| formula | case | functional | remark | contribution of the assigned motion to the band [%] |
|---|---|---|---|---|
| SiO2 (amorphous, surface OH: 4.1 nm⁻²) | band of the twist of CH2 bonded to C and Si (mixed with the rock of CH3 bonded to C; the higher in wavenumber of 2 such; one mode per cell) at the reacting site after the step O-H* + Si(nPr)(OMe)3 → O-Si(nPr)(OMe)2* + MeOH, 1.5 nm² cell | r²SCAN+rVV10 | one small patch, and a learned potential made the glass; the product may have lower forms | 32 |
| clean Si(001)-2×1 | band of the symmetric Si-Cl stretch of Cl bonded to Si (mixed with the motion of the slab's own bonds; Si-Si stretch of Si bonded to two Cl and two Si; one mode per cell) at the reacting site after the step SiCl2(g) → SiCl2* (at the two atoms of one dimer (bare Si and bare Si)), 2.4 nm² cell | r²SCAN+rVV10 | the product may have lower forms; less sure, as it couples to atoms that were held | 37 |